First-principles data

amorphous Si3N4 with 4.3 NH2 and 4.3 NH per nm², (1-ethyl-1,4-cyclohexadiene)(ethylbenzene)ruthenium adsorbed, 1.16 nm² cell | transition-state theory on ωB97M-V//r²SCAN+rVV10 (remark: not checked against measurements; crowded by its periodic images; one patch of a glass that a learned potential made; the slab has a lower form) | Arrhenius activation energy for molecular desorption (250 °C) 1.02 eV | log10 of the rate coefficient for molecular desorption in s⁻¹ at 150 °C 5.9 | log10 of the rate coefficient for molecular desorption in s⁻¹ at 250 °C 8.3 | log10 of the rate coefficient for molecular desorption in s⁻¹ at 350 °C 9.9 | log10 of the rate coefficient for molecular desorption in s⁻¹ at 450 °C 11.0
Si, complex formed by a zinc substitutional and oxygen at an interstitial site (Zn(Si)–Oᵢ), charge 0, C2v symmetry | RPBE at r²SCAN's lattice | average O–Si bond length (2 bonds of the defect O, 64-site supercell, single k-point) 1.739 Å
Al1 N1, arsenic on the nitrogen site (AsN), charge +3, spin 1/2, about C1 symmetry, nucleus: As with 1 N at 1.97 Å and 4 Al at 2.28 to 2.53 Å, part of the defect and with the most spin | PBEsol on HSE06 geometries (remark: the isotropic part lacks core polarization; in a test radical the isotropic part was over 25% off the all-electron value) | A_iso(⁷⁵As) -29.7 MHz | axial hyperfine interaction parameter b for ⁷⁵As (where A∥ = a + 2b) 185 MHz
clean Ru(0001), reaction Ru(dmbd)(CO)3 → Ru(dmbd)(CO)2* + CO* (Ru(dmbd)(CO)3 = tricarbonyl(2,3-dimethylbutadiene)ruthenium) at a full inhibitor layer of bis(dimethylamino)dimethylsilane (bound by SiMe2(NMe2)2 → SiC6H17N2* + ½ H2; 1.9 per nm²), 1.57 nm² cell, gas at 10 Pa | transition-state theory on r²SCAN+rVV10 (remark: not checked against measurements; from a constrained structure, not a true saddle; the inhibitors move aside, over an unknown barrier; the top may be a constrained point on the way into the layer; with estimated vibrations) | log10 of the attempt frequency for reaction from the adsorbed state in s⁻¹ at 250 °C 12.1 | log10 of the first-order rate constant for reaction of the adsorbed species, in s⁻¹, at 250 °C -0.5